crystal & system & method & remark & Hf 4f7/2 binding energy shift relative to the substrate peak [eV] \\
\hline
hydroxylated monoclinic HfO2(-111), with 2.3 terminal OH and 2.3 bridging OH per nm² & surface Hf atom (bonded to 6 O, and to O of the adsorbate; 1.8 Å below the adsorbate-free surface's top heavy atom) beside intact adsorbed EtOH, coverage 0.76 per nm² & PBEsol ΔSCF on r2SCAN+rVV10 geometries & its lab check passed, but had no case like this; less sure for a transition metal in a compound & 0.15 \\